r2SCAN+rVV10 predicts that the reaction Hf(NMe2)4 → Hf(NMe2)3* + NMe2* (Hf(NMe2)4 = tetrakis(dimethylamido)hafnium) at a full inhibitor layer of butanethiol (bound by BuSH → C4H9S* + H*; 0.8 per nm²) on bare amorphous HfO₂ surface (lateral cell area: 1.19 nm²) (remark: not checked against measurements; one patch of a glass that a learned potential made) has a ΔE_rxn (separated reactants → adsorbed products) of -2.37 eV.